Computed values

crystal & symmetry & system & theory & remark & result \\
\hline
gas-phase dissociative ionization e⁻ + TaEtCl3 → TaCl3⁺ + C2H5 + 2 e⁻ & - & - & PBE0-D3(BJ)//ωB97X-D3(BJ) & not checked against measurements & thermochemical threshold at 0 K 10.24 eV \\
amorphous SiO$_{2}$ with a surface OH concentration of 4.1 per nm² & - & reaction O-SiH3* + H2O → O-SiH2(OH)* + H2 (co-reactant's ligand exchange; following O-H* + SiH3(NiPr2) → O-SiH3* + HNiPr2; the grafted Si is bonded to one O of the surface), 1.45 nm² surface cell & transition-state theory on r²SCAN+rVV10 & this method missed its lab check on barriers; one patch of a glass that a learned potential made & log10(k/s⁻¹) from the adsorbed state at 300 °C 1.5; log10(k/s⁻¹) from the adsorbed state at 400 °C 2.7 \\
β-silicon nitride & P6$_{3}$/m, #176 & interstitial N, 0 charge state, S = 1/2, symmetry close to Cs & r²SCAN on HSE06 geometries & - & total net spin on nitrogen atoms 0.95 electrons; total net spin on silicon atoms 0.05 electrons \\
InGaZnO$_{4}$ with an amorphous structure & - & O atom (of a hydroxyl; neighbours Ga at 2.02 Å (which has 6 O), In at 2.23 Å (5 O), In at 2.48 Å (5 O); H at 0.981 Å; 0.98 Å from the defect) at interstitial H (charge +1; as a hydroxyl; nearest metals In at 2.3 Å, Ga at 2.4 Å, In at 2.5 Å, Ga at 2.6 Å and Ga at 2.9 Å) & DFT (r2SCAN) & such values missed their lab check; a learned potential made the glass & C_Q (e²qQ/h) of ¹⁷O -4.83 MHz; asymmetry parameter η of the electric field gradient tensor 0.28 \\
the gas-phase reaction SiH3OC(CF3)(CHC(CF3)(O)) → SiHOC(CF3)(CHC(CF3)(O)) + H2 & - & - & PBE0-D3(BJ)//ωB97M-V & the same calculation in ωB97M-V missed its lab check on main-group barriers & enthalpy of activation at 298 K for a single step 243.2 kJ mol⁻¹ \\
LaF$_{3}$(0001) surface & - & reaction La(OiPr)* + F* + iPrOH(g) → La(OiPr)2* + HF(g) at a top La atom (originally bonded to 9 F), 1.33 nm² surface cell & RPBE//r²SCAN+rVV10 & not checked against measurements & energy change on ligand uptake 1.13 eV \\
a parallel bilayer of WSe2 midway between AbA BcB and AbA CaC stacking & - & under a vertical pressure of 4 GPa, sites lettered from the bottom, anions in capitals & r²SCAN+rVV10 & not checked against measurements & H − H(AbA BcB) 37.66 meV per unit cell; d$_{int}$ (distance between the layers' facing atomic planes) 3.014 angstrom \\
AlN(10-10) with each topmost Al capped by one NH$_{2}$ and each topmost N by one H & - & etch step *Al + *NH2 + HBr(g) → *Al-Br + NH3(g) (HBr turning NH2 into NH3), 0.93 nm² surface cell & HSE06-D3(BJ)//r²SCAN+rVV10 & - & calculated E$_{g}$ of the thin slab before reaction, surface states included 4.91 eV; E$_{HOMO}$ (slab, before reaction, vs. vacuum) -5.93 eV; slab conduction band minimum (CBM) including surface states, relative to vacuum, before reaction -1.01 eV; calculated band gap E$_{g}$ of the thin slab after reaction (surface states included, any gas-phase product removed) 4.78 eV; vacuum-referenced energy of the slab's highest occupied state after reaction and desorption of any volatile product -6.32 eV; bottom of the slab's unoccupied states relative to vacuum at the end of the step, with any evolved gas removed -1.54 eV \\
wurtzite GaN doped with 8.33% La on the cation sites & - & (0001) layer biaxially strained by 0%, one Ga$_{44}$La$_{4}$N$_{48}$ quasirandom cell, no configurational averaging & r²SCAN+rVV10 & not checked against measurements & square of the thickness-mode electromechanical coupling factor k$_{t}$ 2.2 % \\
OH-terminated amorphous Al$_{2}$O$_{3}$ (7.2 OH nm⁻²) & - & reaction [C3H7O]* + MoO2Cl2 → Cl* + [C3H7O]MoO2Cl at a full inhibitor layer of isopropanol (bound by iPrOH + OH* → C3H7O* + H2O; 3.6 per nm²), 1.11 nm² supercell & HSE06-D3(BJ)//r²SCAN+rVV10 & not checked against measurements; from a constrained structure, not a true saddle; one patch of a glass that a learned potential made; the constraint may raise the top; the slab has a lower form; the true top may be higher & E$_{TS}$ relative to the separated reactants 0.03 eV; energy barrier with respect to the adsorbed state 0.60 eV \\
gas-phase dissociation HfCpCl⁻ → HfCl + Cp⁻ & - & - & ωB97M-V//ωB97X-D3(BJ) & not checked against measurements & 0 K dissociation energy 3.46 eV \\
surface-hydroxylated m-HfO$_{2}$(-111) (2.3 OH_t and 2.3 OH_br per nm²) & - & C atom (bonded to 2 H, N and C; one of 4 alike) of intact adsorbed Hf(NEtMe)4, adsorbed at a surface density of 0.76 × 10¹⁴ per cm² & HSE06 ΔSCF on r²SCAN+rVV10 geometries & not checked against measurements & shift in C 1s core binding energy relative to carbon attached to 2 H, N and another C in Hf(NMeEt)4 gas -0.61 eV \\
O-covered Ir(111) (0.25 ML, fcc sites, 2×2) & - & surface Ir atom (bonded to 9 Ir, and to C of the adsorbate; 1.2 Å below the adsorbate-free surface's top heavy atom) beside the adsorbed product of the step RuCp2 → Ru(C5H5)* + C5H5*, adsorbed at a surface density of 0.98 × 10¹⁴ per cm² & r²SCAN ΔSCF on r²SCAN+rVV10 geometries & its lab check passed, but had no case like this; the product may have lower forms & iridium 4f7/2 electron binding energy below the Fermi level after calibration against a single experimental peak 60.57 eV; E$_{B}$(Ir 4f7/2) − E$_{B}$(substrate Ir 4f7/2) -0.24 eV; initial-state contribution to the Ir 4f7/2 core-level shift relative to the substrate peak -0.37 eV; final-state (screening) contribution to the Ir 4f7/2 binding energy shift from the substrate line 0.13 eV \\
wurtzite AlN doped with 8.33% Lu on the cation sites & - & (0001) film, equibiaxial strain +1%, one SQS realization (Al$_{44}$Lu$_{4}$N$_{48}$), single polarization domain & DFT (LDA) & not checked against measurements & C11 345 GPa; C12 134 GPa; C13 120 GPa; C33 290 GPa; C44 112 GPa \\
model native oxide of Cu: Cu$_{2}$O(100), bridging OH coverage 5.6 per nm² & - & reaction HfCl4 → HfCl3* + Cl* at a full inhibitor layer of aniline (bound by aniline + OH* → C6H6N* + H2O; 4.2 per nm²), less one molecule per cell,, 1.43 nm² supercell & rev-vdW-DF2//r²SCAN+rVV10 & not checked against measurements & final-state energy with products adsorbed, relative to reactants at infinite separation -1.55 eV \\
Pca2₁ Hf$_{0.5}$Zr$_{0.5}$O$_{2}$ with 6.25% Ga on cation sites, compensated by vacancies on 1.56% of O sites & - & (001) film with ε$_{xx}$ = ε$_{yy}$ = -1% in the film plane, one Hf$_{15}$Zr$_{15}$Ga$_{2}$O$_{63}$ SQS supercell, homogeneous reversal via space group Pbcm, O atoms traversing the cation planes & HSE06 on r²SCAN+rVV10 geometries & - & calculated bandgap energy (at the transition state) 4.9 eV \\